Calculated properties

Q: What does HSE06 on r²SCAN geometries give for an In atom (neighbours O at 2.09, 2.12, 2.13, 2.16 and 2.26 Å; H at 2.34 Å; nearest metal Ga at 3.02 Å; 2.34 Å from the defect) at an O vacancy holding one H (charge 0; as H on metal; the missing O was bonded to 2 In, 1 Ga and 1 Zn; nearest metals Ga at 1.8 Å, In at 2.0 Å, In at 2.5 Å, Zn at 2.6 Å and In at 3.2 Å) in InGaZnO₄ in a low-density amorphous state at 5.53 g/cm³ (remark: not checked against measurements; a learned potential made the glass; this method's Ga and In couplings were 30 to 70% too small in two measured radicals; the isotropic part lacks core polarization; this form is never the stable one in HSE06)?
A: The isotropic ¹¹⁵In hyperfine coupling is 65.8 MHz, the principal ¹¹⁵In hyperfine value (smallest in size) is 60.9 MHz, the principal ¹¹⁵In hyperfine value (middle in size) is 61.3 MHz and the principal ¹¹⁵In hyperfine value (largest in size) is 75.3 MHz.